DFT results

NbPdSi in Pnma, Co substituting for Pd, 1 in 8 by DFT-HSE06 => density of states within about 0.4 eV of the Fermi level 0.394 states/eV per atom